DFT results

We ran r2SCAN+U on PdTi₉O₂₀ (I-4) and found that its ΔHf is -2.99 eV/atom.